Simulation summary

At the TPSS level, orthorhombic Rb3TlTa2S2Br10 (No. 25) (remark: doubtful: it includes the strain energy of another functional's geometry) shows an excess enthalpy over a mechanical mixture of I4mm Tl2TaSBr5 and I4mm Rb2TaSBr5 of 1.376 meV atom⁻¹.